Simulation summary

| Formula | Symmetry | System | Theory | Result |
|---|---|---|---|---|
| La2ScCu | P4mm | - | DFT-PBEsol | bulk modulus 39 GPa |
| Ca2Ni2Zn | Immm | (100) plane strained biaxially by +1.6% | HSEsol | volume 19.0 Å³/atom |
| CaFeOSe | P21 | - | BLYP+U | net magnetic moment 0.00 μB/atom |
| CuPtW | P4/nmm | - | r2SCAN-L | calculated band gap 0.00 eV |